DFT results

## CN2OZr4 (P2/m)
PBEsol results
room-temperature resistivity: 17.6 micro-ohm cm

## IrMoNiZn (I-4m2)
PBEsol results
room-temperature resistivity: 30.3 micro-ohm cm

## Ba2SrIn2 (P-3m1)
r2SCAN results
remark: doubtful
room-temperature resistivity: 111.8 micro-ohm cm

## GeTi2 (P4/nmm)
r2SCAN results
room-temperature resistivity: 41.3 micro-ohm cm

## HfMgZn2 (Fm-3m), lattice fixed to that of MgTiZn2
r2SCAN results
room-temperature resistivity: 10.8 micro-ohm cm

## V5RuGe2 (P-4m2)
r2SCAN results
room-temperature resistivity: 70.0 micro-ohm cm

## Hf3OZr (Pm-3m)
PBEsol results
remark: doubtful: two programs disagree under PBEsol
room-temperature resistivity: 18.1 micro-ohm cm

## CNTaW (Pmn21)
PBEsol results
room-temperature resistivity: 29.9 micro-ohm cm

## Nb3Au2 (I4/mmm)
r2SCAN results
room-temperature resistivity: 29.5 micro-ohm cm

## scandium monotelluride (P-6m2)
r2SCAN results
room-temperature resistivity: 61.4 micro-ohm cm

## InIr2Mg (Fm-3m)
r2SCAN results
room-temperature resistivity: 3.2 micro-ohm cm

## Al2GaY (P4/mmm)
PBEsol results
room-temperature resistivity: 11.4 micro-ohm cm

## La2AuGe (Amm2), on the lattice of La2RhGe
r2SCAN results
room-temperature resistivity: 70.8 micro-ohm cm

## CaMgSi2Al (I-4m2), on the lattice of CaMgGa2Al
PBEsol results
room-temperature resistivity: 25.9 micro-ohm cm

## B2Nb4SbSn (P-6m2)
r2SCAN results
room-temperature resistivity: 24.1 micro-ohm cm

## MoRu2Si4Ti (Pm)
PBEsol results
remark: doubtful
room-temperature resistivity: 156.7 micro-ohm cm

## AgBaCaCu (Amm2)
r2SCAN results
room-temperature resistivity: 28.0 micro-ohm cm

## MoRh2Ru4Ta (P4/mmm)
PBEsol results
room-temperature resistivity: 14.2 micro-ohm cm

## N4NbRuTi2 (P3m1)
PBEsol results
remark: doubtful
room-temperature resistivity: 132.4 micro-ohm cm

## Ta2V2CN3 (P3m1)
r2SCAN results
room-temperature resistivity: 32.6 micro-ohm cm

## Mg2Rh (I4/mcm)
PBEsol results
room-temperature resistivity: 6.3 micro-ohm cm

## BaCdIn3 (I4mm)
r2SCAN results
room-temperature resistivity: 24.5 micro-ohm cm

## As2BaPt (P2/m)
PBEsol results
room-temperature resistivity: 31.1 micro-ohm cm

## Y2CuTe (R3m)
r2SCAN results
room-temperature resistivity: 102.1 micro-ohm cm